Computed values

| Crystal | System | Functional | Result |
|---|---|---|---|
| second activated complex formed as F⁻ breaks the Y–O bond of Y(OH)F(H2O)-OY(OH)2(H2O) (a cluster mimicking Y2O3) in aqueous solution | 3 further explicit waters, etchant at 1 mol/L, a path on which the metal first binds the new group; at this point: Y-O breaks | ωB97M-V/SMD//B3LYP-D4 | Wiberg bond index (WBI) for the Y-O bond to the departing group 0.07; net atomic charge of the yttrium centre from intrinsic atomic orbitals 1.54 e; IAO charge q(O) of the leaving atom -0.89 e |
| the intermediate in the aqueous cleavage of the Y-O bond of YF2(H2O)-OY(OH)2(H2O) (a cluster model of Y2O3) by HF with H3O⁺ | 3 further explicit waters, etchant at 1 mol/L, its parts already together, a path on which the metal first binds the new group; at this point: with the bond whole and a new group other than water on the metal | ωB97M-V/SMD//B3LYP-D4 | Wiberg bond index (WBI) for the Y-O bond to the departing group 0.39; net atomic charge of the yttrium centre from intrinsic atomic orbitals 1.49 e; IAO charge q(O) of the leaving atom -0.83 e |
| first transition state in Y2O3 etching by aqueous HF with H3O⁺, modeled as Y-O bond breaking in the Y(OH)2(H2O)-OY(OH)2(H2O) cluster | 3 further explicit waters, etchant at 1 mol/L, its parts already together, a path on which the metal first binds the new group; at this point: Y-F forms | ωB97M-V/SMD//B3LYP-D4 | Wiberg bond index (WBI) for the Y-O bond to the departing group 0.50; net atomic charge of the yttrium centre from intrinsic atomic orbitals 1.49 e; IAO charge q(O) of the leaving atom -0.83 e; bond order (Wiberg) of the nascent Y–F bond 0.12 |
| third saddle point along the reaction path for Y–O bond rupture by HCl in water-solvated YCl2(H2O)-OY(OH)2(H2O) (cluster model for Y2O3) | 3 further explicit waters, etchant at 1 mol/L, its parts already together, a path on which the metal first binds the new group; at this point: Y-O breaks | ωB97M-V/SMD//B3LYP-D4 | Wiberg bond index (WBI) for the Y-O bond to the departing group 0.06; net atomic charge of the yttrium centre from intrinsic atomic orbitals 1.16 e; IAO charge q(O) of the leaving atom -0.67 e |
| first intermediate in the aqueous cleavage of the Y-O bond of Y(OH)2(H2O)-OSi(OH)3 (a cluster model of a silicate of Y) by H3PO4 | 3 further explicit waters, etchant at 1 mol/L, a path on which the metal first binds the new group; at this point: with the bond whole and a new group other than water on the metal | ωB97M-V/SMD//B3LYP-D4 | Wiberg bond index (WBI) for the Y-O bond to the departing group 0.64; net atomic charge of the yttrium centre from intrinsic atomic orbitals 1.51 e; IAO charge q(O) of the leaving atom -1.00 e |
| the fourth transition state in the aqueous cleavage of the Y-O bond of Y(OH)2(H2O)-OSi(OH)3 (a cluster model of a silicate of Y) by HF2⁻ | 3 further explicit waters, etchant at 1 mol/L, a path on which the metal first binds the new group; at this point: Y-O breaks | ωB97M-V/SMD//B3LYP-D4 | Wiberg bond index (WBI) for the Y-O bond to the departing group 0.05; net atomic charge of the yttrium centre from intrinsic atomic orbitals 1.57 e; IAO charge q(O) of the leaving atom -0.94 e |